crystal	space group	case	functional	remark	largest spin moment on one atom [μB]
trirutile VTa₂O₆	-	-	r²SCAN+D3(BJ)-ATM	not the ground state	2.205
CaCuF5	P-1	Na substituting for Ca, 1 in 4	HSE03	not the ground state	1.284
Pb₂CaO₂Cl₂	-	substitutional In on the Pb site in a sheet, site fraction 1/10	HSE06	doubtful	0.161
CrBaS₂	P4/nmm	(001) face, thickness t = 9.0 Å	HSE06	-	3.460